Calculated properties

crystal  system  method  remark  net areal density of Co atoms added per cycle at 100 °C [atoms/nm²]  net areal density of Si atoms added per cycle at 100 °C [atoms/nm²]  net areal density of Co atoms added per cycle at 200 °C [atoms/nm²]  net areal density of Si atoms added per cycle at 200 °C [atoms/nm²]  net areal density of Co atoms added per cycle at 300 °C [atoms/nm²]  net areal density of Si atoms added per cycle at 300 °C [atoms/nm²]
thermal ALD, film: CoSi$_{2}$, starting surface: CoSi$_{2}$(110), mixed Co/Si termination, pulse sequence: CoH(PF$_{3}$)$_{4}$, Si$_{3}$H$_{8}$  doses: 10 Pa for 2 s then 100 Pa for 10 s, with 5 s purges  a mean-field microkinetic model on r2SCAN+rVV10//rev-vdW-DF2 (worse than guessing on published processes)  this model missed its lab check; growth from the precursor alone may be false; some by-products' volatility is assumed; no growth of CoSi2; that may be false, as this functional puts deposition too far uphill  0.00  0.00  0.00  0.00  0.00  0.00